cleavage of cyclo[CH(CH₃)CH₂CH₂CH₂CH₂]* to cyclo[C(CH₃)CH₂CH₂CH₂CH₂]* + H* on HfSi(210), Si termination, with axis lengths b < c < a
functional: rev-vdW-DF2
remark: this method missed its lab check
reaction barrier measured from the adsorbed reactant: 1.02 eV
transition-state energy relative to the gas-phase reactant: 0.36 eV

reaction Zr(CH3O)(MeCp)* → Zr(MeCp)* + CH3O* on Si-terminated ZrSi2(021) (axes c < a < b)
functional: optB88-vdW//rev-vdW-DF2
remark: the same calculation in rev-vdW-DF2 missed its lab check
reaction barrier measured from the adsorbed reactant: 0.69 eV